Simulation summary

According to the Bethe-Salpeter equation (on r²SCAN's bands), barium zincate (P3$_{1}$21) has a lowest singlet exciton binding energy from the Bethe–Salpeter equation of 0.333 eV, an energy offset ΔE of the lowest optically bright exciton from the lowest singlet state of 0.000 meV, a splitting between the lowest singlet and the first non-dark singlet of 0.000 meV, a total oscillator strength density of the lowest-lying bright exciton of 0.97 per nm³ and an oscillator strength f of the lowest-energy bright exciton, maximized over light polarization of 1.5 per nm³.
At the the Bethe-Salpeter equation (on r²SCAN's bands) level, zircon scandium vanadate (gap: HSE06) shows a lowest singlet exciton binding energy from the Bethe–Salpeter equation of 0.753 eV, an energy offset ΔE of the lowest optically bright exciton from the lowest singlet state of 338 meV, a splitting between the lowest singlet and the first non-dark singlet of 318 meV and a singlet–triplet energy gap ΔE$_{ST}$ of 355.6 meV.
At the the Bethe-Salpeter equation (on r²SCAN's bands) level, Ba1 O6 Te2 (Cmcm) shows a lowest singlet exciton binding energy from the Bethe–Salpeter equation of 0.583 eV, an energy offset ΔE of the lowest optically bright exciton from the lowest singlet state of 0.000 meV, a splitting between the lowest singlet and the first non-dark singlet of 0.000 meV, a total oscillator strength density of the lowest-lying bright exciton of 0.69 per nm³, an oscillator strength f of the lowest-energy bright exciton, maximized over light polarization of 2.1 per nm³ and a singlet–triplet energy gap ΔE$_{ST}$ of 103.1 meV.
According to the Bethe-Salpeter equation (on r²SCAN's bands), O10 Sr4 Zr3 (Pbca) has a lowest singlet exciton binding energy from the Bethe–Salpeter equation of 0.564 eV, an energy offset ΔE of the lowest optically bright exciton from the lowest singlet state of 143 meV, a splitting between the lowest singlet and the first non-dark singlet of 24 meV and a singlet–triplet energy gap ΔE$_{ST}$ of 21.2 meV.
According to the Bethe-Salpeter equation (on r²SCAN's bands), Bi1 Cl5 K2 (Pnma) has a lowest singlet exciton binding energy from the Bethe–Salpeter equation of 0.929 eV, an energy offset ΔE of the lowest optically bright exciton from the lowest singlet state of 142 meV, a splitting between the lowest singlet and the first non-dark singlet of 142 meV and a singlet–triplet energy gap ΔE$_{ST}$ of 458.2 meV.
At the the Bethe-Salpeter equation (on r²SCAN's bands) level, Ba3Zr2O7 (I4/mmm) (gap: HSE06) shows a lowest singlet exciton binding energy from the Bethe–Salpeter equation of 0.413 eV, an energy offset ΔE of the lowest optically bright exciton from the lowest singlet state of 129 meV, a splitting between the lowest singlet and the first non-dark singlet of 77 meV, a total oscillator strength density of the lowest-lying bright exciton of 0.86 per nm³, an oscillator strength f of the lowest-energy bright exciton, maximized over light polarization of 1.3 per nm³ and a singlet–triplet energy gap ΔE$_{ST}$ of 5.2 meV.
At the the Bethe-Salpeter equation (on r²SCAN's bands) level, Bi2 O6 Te1 (Cmce) (gap: HSE06) shows a lowest singlet exciton binding energy from the Bethe–Salpeter equation of 0.223 eV, a splitting between the lowest singlet and the first non-dark singlet of 177 meV and a singlet–triplet energy gap ΔE$_{ST}$ of 41.8 meV.
According to the Bethe-Salpeter equation (on r²SCAN's bands), MgS (F-43m) (gap: HSE06) has a lowest singlet exciton binding energy from the Bethe–Salpeter equation of 0.284 eV, an energy offset ΔE of the lowest optically bright exciton from the lowest singlet state of 0.000 meV, a splitting between the lowest singlet and the first non-dark singlet of 0.000 meV, a total oscillator strength density of the lowest-lying bright exciton of 4.59 per nm³, an oscillator strength f of the lowest-energy bright exciton, maximized over light polarization of 4.6 per nm³ and a singlet–triplet energy gap ΔE$_{ST}$ of 35.9 meV.
According to the Bethe-Salpeter equation (on r²SCAN's bands), Li5 O5 Sb1 (C2/m) (gap: HSE06) has a lowest singlet exciton binding energy from the Bethe–Salpeter equation of 0.954 eV, an energy offset ΔE of the lowest optically bright exciton from the lowest singlet state of 189 meV, a splitting between the lowest singlet and the first non-dark singlet of 189 meV, a total oscillator strength density of the lowest-lying bright exciton of 0.26 per nm³, an oscillator strength f of the lowest-energy bright exciton, maximized over light polarization of 0.8 per nm³ and a singlet–triplet energy gap ΔE$_{ST}$ of 212.6 meV.
At the the Bethe-Salpeter equation (on r²SCAN's bands) level, Ba1 O9 Te1 W2 (Pnma) (gap: HSE06) shows a lowest singlet exciton binding energy from the Bethe–Salpeter equation of 1.024 eV, an energy offset ΔE of the lowest optically bright exciton from the lowest singlet state of 508 meV, a splitting between the lowest singlet and the first non-dark singlet of 7 meV, a total oscillator strength density of the lowest-lying bright exciton of 0.42 per nm³, an oscillator strength f of the lowest-energy bright exciton, maximized over light polarization of 0.6 per nm³ and a singlet–triplet energy gap ΔE$_{ST}$ of 209.5 meV.
According to the Bethe-Salpeter equation (on r²SCAN's bands), Ba1 O16 Ta6 (Amm2) (gap: HSE06) has a lowest singlet exciton binding energy from the Bethe–Salpeter equation of 0.602 eV, a splitting between the lowest singlet and the first non-dark singlet of 53 meV and a singlet–triplet energy gap ΔE$_{ST}$ of 15.0 meV.